DFT-PBEsol gives the band of the Si-O stretch of OH bonded to Si (mixed with the motion of the slab's own bonds; the higher in wavenumber of 2 such; one mode per cell) at the reacting site before the step O-H* + SiCl4 → O-SiCl3* + HCl on SiO2 (amorphous, surface OH: 4.1 nm⁻²) (1.5 nm² cell) (remark: not checked against measurements; one small patch, and a learned potential made the glass) an IR intensity per cell with the field normal to the surface of 52 km/mol.
DFT-HSE06 gives P on O's site in ZrO2 (Pca21) (on the 4a site with 3 Zr + 1 O neighbours at a mean 2.23 Å) (remark: an unsure finite-size correction; the host's gap may be too narrow; not checked against measurements) a (3+/5+) defect level above the top of the valence band of 2.63 eV and a (3+/5+) defect level below the bottom of the conduction band of 2.90 eV.
PBEsol + harmonic transition-state theory on rescaled r²SCAN geometries and vibrations gives interstitial H (H(i)) diffusion in hexagonal WC (No. 187) (no tunneling, in the slowest direction, within the (001) plane) (remark: not checked against measurements) a log10 diffusivity (m²/s, T = 100 °C) of -25.2, a log10 diffusivity (m²/s, T = 400 °C) of -16.6, a log10 diffusivity (m²/s, T = 800 °C) of -12.6, an apparent activation energy of the diffusion coefficient at 400 °C of 1.44 eV and a common logarithm of the diffusion frequency factor D₀ in m²/s at 400 °C of -5.8.
DFT-PBEsol gives Fe substituting for Mg in MgO (charge +1, 5 unpaired electrons) an on-site IFC of Fe (isotropic) of 13.4 eV/Å².
transition-state theory on RPBE//r²SCAN+rVV10 predicts that the etch step *WOF2 + *F → WOF3(g) (the W is an adatom, and takes F from the terrace) on W(110) with its terrace covered by 3.5 F per nm² (1.13 nm² cell) (remark: not checked against measurements; a higher saddle may lie on the way; the products lie above the transition state) has a log10 of the barrier-crossing rate constant in s⁻¹ at 25 °C of 2.2, a log10 of the barrier-crossing rate constant in s⁻¹ at 250 °C of 6.8 and a log10 of the barrier-crossing rate constant in s⁻¹ at 600 °C of 9.3.
HSE06 on r²SCAN geometries gives an O atom (bonded to 1 In and 2 Ga; 3.99 Å from the defect) at interstitial H (charge +1; as a hydroxyl; nearest metals Zn at 2.3 Å, Zn at 2.4 Å, Ga at 2.5 Å, Ga at 2.8 Å and In at 3.2 Å) in amorphous InGaZnO4 generated with a cooling rate of 270 K/ps (remark: such values missed their lab check; a learned potential made the glass) an oxygen-17 quadrupolar coupling C_Q of -3.00 MHz.
r²SCAN+rVV10 predicts that the reaction 1/2 Cl2(g) → Cl(surface) on Cl-covered Mo(110) at a coverage of 1.2 Cl atoms/nm², starting from the clean surface (0.84 nm² cell) (remark: this method missed its lab check) has a mean reaction energy between zero coverage and this coverage of -3.27 eV.
r²SCAN + Landauer transport predicts that Ti substituting for Si at the Σ11 (113)[1-10] symmetric tilt grain boundary in fluorite CoSi2 (1.07 solute atoms per nm²) (remark: this method missed its lab check on pure metals' clean boundaries; may not be converged) has a change in specific resistance relative to the clean grain boundary of 0.28 fΩ m², an AR of 2.27 fΩ m², a 1 − T̄ (T̄ = mean electron transmission probability) of 64.5 % and a specific Landauer conductance (per unit area) of 0.2847 ×10¹⁵ S/m².
transition-state theory on r²SCAN+rVV10 gives the reaction O-Hf(C5H5)(NMe2)2* + H2O → O-Hf(C5H5)(NMe2)(OH)* + HNMe2 (co-reactant's ligand exchange; following O-H* + HfCp(NMe2)3 → O-Hf(C5H5)(NMe2)2* + HNMe2; the grafted Hf is bonded to one O of the surface) on amorphous Ta2O5 with 4.7×10¹⁴ OH/cm² (1.27 nm² cell) (remark: this method missed its lab check on barriers; a higher saddle may lie on the way; a lower path may exist; one patch of a glass that a learned potential made; the barrier may be largely the molecule's release from another site; the products lie above the transition state) a log10(k/s⁻¹) from the adsorbed state at 300 °C of 8.1 and a log10(k/s⁻¹) from the adsorbed state at 400 °C of 8.7.
DFT-r2SCAN gives SrAu2 (Imma) (r2SCAN structure, axes a < b < c) a resistivity–mean free path product for transport along a, constant-λ approximation of 16.3 ×10⁻¹⁶ Ω m², a resistivity–mean free path product for transport along b, constant-λ approximation of 27.7 ×10⁻¹⁶ Ω m², a ρ₀λ product along c (constant mean free path approximation) of 17.9 ×10⁻¹⁶ Ω m² and a ρλ product (constant mean free path, from the direction-averaged conductivity) of 19.6 ×10⁻¹⁶ Ω m².
r²SCAN ΔSCF on r²SCAN+rVV10 geometries predicts that a surface O atom (bonded to 2 Hf, and to Ru of the adsorbate; 0.7 Å below the adsorbate-free surface's top heavy atom) beside the adsorbed product of the step O-H* + Ru(EtCp)(dmpd) → O-Ru(EtCp)* + Hdmpd (dmpd = 2,4-dimethylpentadienyl) on hydroxylated (-111) surface of monoclinic HfO2 with 2.3 terminal and 2.3 bridging OH groups per nm² (coverage 0.76 per nm²) (remark: its lab check passed, but had no case like this; the product may have lower forms) has an E_B(O 1s) (adsorbate-free surface E_vac = 0, calibrated to one experimental line) of 534.42 eV, a XPS chemical shift of O 1s from the substrate component of -0.78 eV, an initial-state term of ΔE_B(O 1s) relative to the substrate line of -0.61 eV and a final-state term of ΔE_B(O 1s) relative to the substrate peak of -0.17 eV.
transition-state theory on r²SCAN+rVV10 gives the reaction N-[C6H12BO2]* + MoO2Cl2 → N-MoOCl2(O[C6H12BO2])* at a full inhibitor layer of pinacolborane (bound by HBpin + H* → BC6H12O2* + H2; 1.7 per nm²), less one molecule per cell, on amorphous Si3N4 with 4.3 NH2 and 4.3 NH per nm² (1.16 nm² cell, gas at 10 Pa) (remark: not checked against measurements; its edge-sharing tetrahedra may be unusually reactive; one patch of a glass that a learned potential made; the slab has a lower form; with estimated vibrations) a base-10 logarithm of the Arrhenius A factor for reaction from the adsorbed precursor state in s⁻¹ at 400 °C of 13.2 and a log10(k/s⁻¹) from the adsorbed state at 400 °C of -3.5.
ωB97M-V//r²SCAN+rVV10 predicts that TaCl5 on bare alpha-Al2O3(0001) (coverage 0.73 per nm², intact) (remark: not checked against measurements) has an energy of adsorption, negative when adsorption is favorable of -3.16 eV.
harmonic transition-state theory on r²SCAN+rVV10//rev-vdW-DF2 gives the elementary step CHC* → CH* + C* over Ru(0001) in the presence of 5.9 preadsorbed I* per nm² (1.02 nm² cell) (remark: the same calculation in rev-vdW-DF2 missed its lab check on clean surfaces' barriers) a base-10 logarithm of the forward reaction rate constant in s⁻¹ at 200 °C of 0.6, a base-10 logarithm of the forward reaction rate constant in s⁻¹ at 300 °C of 2.7, a base-10 logarithm of the forward reaction rate constant in s⁻¹ at 400 °C of 4.2 and a log10(k_rev/s⁻¹) at 300 °C, per site at unit coverages of -0.8.
transition-state theory on HSE06-D3(BJ)//r²SCAN+rVV10 gives the reaction Cl* + B2H6 → H* + B2H5Cl on Cl-capped silicon (100)-(2×1) surface, one Cl on each atom of the dimers (1.18 nm² cell, gas at 10 Pa) (remark: r2SCAN+rVV10 missed its lab check on sticking probabilities) an Arrhenius E_a of the reaction from the adsorbed state at 250 °C of 1.80 eV, a log10(k/s⁻¹) from the adsorbed state at 250 °C of -6.2, a log10 of the reverse rate constant in s⁻¹ at 250 °C of -3.9 and a log10 of the reactive sticking coefficient at 250 °C of -19.4.
CCSD(T)//ωB97X-D3(BJ) gives the gas-phase dissociative ionization e⁻ + W(NtBu) → W + NtBu⁺ (rearranged) + 2 e⁻ (remark: not checked against measurements; some of this molecule's thresholds have a large triples correction; a ground state's spin is unsure) a thermochemical onset at 0 K of 11.72 eV.